Simulation summary

When Ta5Sb2As2 (C2/m, No. 12) is calculated with revPBE (remark: doubtful: it includes the strain energy of another functional's geometry), the energy of mixing from Ta5As4 and Ta5Sb4 in the I4/m structure is -14.26 meV/atom.